Calculated properties

Calculations on Ca2 Mg1 Pd2 [Immm, No. 71] with r²SCAN yield a ρ of 4.65 g/cm3, a signed distance to the hull of all other phases (positive above) of -24 meV per atom, an atomization energy per atom of 3.47 eV atom⁻¹ and an electronic density of states at the Fermi level N(E_F) of 0.41 per eV per atom.
Calculations on B4 Ir1 Mn1 [Pmm2, No. 25] with r2SCAN+rVV10 yield a formation energy from the elements of -0.23 eV atom⁻¹.
With r2SCAN+rVV10, we obtain for InGeS [R-3m] a hole effective mass in the heaviest direction of 1.47 m0, a splitting between the top two valence bands at the VBM of 0.14 eV, a minimum energy separation to the next conduction band for states near the CBM of 1.15 eV, a closest approach in energy of the top valence band to the next lower band around the VBM of 0.04 eV, an absolute CBM offset between spin channels of 0.00 eV and a magnitude of the exchange splitting of the valence band edge of 0.00 eV.
With isotropic Eliashberg theory in PBEsol, we obtain for Ca2 Ga1 Si3 [P3m1, No. 156] a T_c (isotropic Migdal–Eliashberg) of 7.5 K.
Calculations on Sr2PH [R-3m] with r2SCAN+rVV10 yield a cell volume per atom of 26.0 Å3/atom.
Calculations on K1 O4 Tl1 W1 [P1̄, No. 2] with r2SCAN+rVV10 yield a max. AOFM for longitudinal acoustic waves of 125.1 10⁻¹⁵ s³/kg and a max. Brillouin FOM (n⁷p²/ρv) of 439.2 10⁻⁹ m² s/kg.
Calculations on Au1 Rb1 Te4 Y2 [Cmcm, No. 63] with r²SCAN yield a net magnetic moment μ of 0.00 μB/atom.
With r2SCAN with spin-orbit coupling, we obtain for Bi2 Si1 Te4 [R3̄m, No. 166] an E_inv (r2SCAN, negative for inverted bands) of -0.04 eV.
With r2SCAN+rVV10, we obtain for Ga2 Se3 [R3m, No. 160] a net magnetic moment μ of 0.00 μB/atom.
Calculations on Cs3 Nb1 S2 Se2 [Fmm2, No. 42] with Boltzmann transport at a constant relaxation time (r2SCAN's bands fitted to HSE06's, with spin-orbit coupling) yield a hole conductivity effective mass at p = 10²¹ cm⁻³ and 600 K of 17.3 m0, a thermoelectric power for 10²¹ holes/cm³ at 600 K assuming a constant relaxation time of 164 μV/K, a peak σS² along the most favorable axis relative to σS² along the least favorable axis at equal n-type doping (600 K) of 1.5, a ratio of the maximum p-type power factor along the best axis to the worst-axis power factor at the same carrier concentration and 600 K of 1.6, a N_v*K* (n-type, n = 10²¹ cm⁻³, T = 600 K) of 1.1 and a N_v*K* (p = 10²¹ cm⁻³, T = 600 K) of 0.1.
With r²SCAN, we obtain for Li1 Pt1 Sn1 [F4̄3m, No. 216] a net magnetic moment μ of 0.00 μB/atom.
With r²SCAN, we obtain for F5 Ga1 Sc2 Se2 [I4̄m2, No. 119] an electronic dielectric constant of 3.75, a lowest optical phonon frequency of 40 cm⁻¹, a highest phonon frequency at Γ with the non-analytical term correction of 631 cm⁻¹, a refractive index for light polarised along the slowest principal axis of 1.95 and a max. principal BEC of Sc of 5.35 e.
Calculations on B1 Be2 N5 W2 [R3m, No. 160] with HSE06 yield a theoretical smallest valence-to-conduction band separation at the same k-point of 2.35 eV.
With r²SCAN, we obtain for Ge6 Na5 Pt6 [Im3̄m, No. 229] a ρ of 8.88 g/cm3, a signed distance to the hull of all other phases (positive above) of 99 meV per atom, an atomization energy per atom of 4.13 eV atom⁻¹ and an electronic density of states at the Fermi level N(E_F) of 0.40 per eV per atom.
With r2SCAN with independent particles and HSE06's gap, at long wavelengths, we obtain for Ba1 Hf1 N2 [P4/nmm, No. 129] a Δn(ω→0) in the IPA of 0.113 and a n(0) (IPA) of 2.49.
Calculations on H1 I2 La1 [P6₃/mmc, No. 194] (temperature: 300, carriers: holes, doping: 19) with r2SCAN's bands with HSE06's correction to the gap (with spin-orbit coupling) yield a bandgap calculated with spin–orbit coupling (SOC) of 3.89 eV.